Cd3ZnS4 (I-42m, tetragonal) was studied in r2SCAN+rVV10, where its cell volume per atom equals 23.4 Å^3/atom.